Simulation summary

Compound & System & Method & Remark & Result \\
\hline
clean (111) surface of iridium & Si atom (in SiH; bonded to H, and to 3 Ir of the surface) of reacted SiH2I2 (split into SiH (on Ir), H (on Ir) and 2 × I (on Ir)), adsorbate coverage of 0.98 per nm² & r2SCAN on r2SCAN+rVV10 geometries & other products may be lower & ground-state partial charge on Si from Bader analysis 1.93 e; QTAIM charge of Si in the presence of the core hole, including the hole's charge 0.56 e; increase in the adsorbate's Bader electron population with the core hole (an overestimate of the charge transfer) 2.06 \\
the reaction HF* → F* + H* on Si-terminated tetragonal WSi2(112) & - & harmonic transition-state theory on optB88-vdW//rev-vdW-DF2 & the same calculation in rev-vdW-DF2 missed its lab check on barriers & log10 of the forward rate constant in s⁻¹ at 200 °C 8.7; log10 of the forward rate constant in s⁻¹ at 300 °C 9.2; log10 of the forward rate constant in s⁻¹ at 400 °C 9.5; log10 of the reverse reaction rate per site in s⁻¹ at unit coverages and 300 °C -8.5; log10 of the reactive sticking coefficient at 300 °C -2.5 \\
the gas-phase dissociative electron attachment e⁻ + Sn(iPr)(NMe2) → Sn(iPr) + NMe2⁻ & - & B2GP-PLYP-D3(BJ)//ωB97X-D3(BJ) & not checked against measurements & thermochemical reaction threshold ΔE(0 K) 2.33 eV \\
alpha-calcium difluoride & Sc-for-Ca substitution & r2SCAN with HSE06 band edges & this method missed its lab check & q_max (stable charge states) 1 e \\